reaction Si2Cl6* → 2 SiCl3* on Si-terminated tetragonal MoSi2(112) precovered with 2.4 (CH3)3CN per nm², surface cell area 1.65 nm² | RPBE//rev-vdW-DF2 (remark: only an estimate, as no saddle converged; the reactant is unbound in this method, so this means little) | energy barrier for the surface reaction from the adsorbed initial state 2.33 eV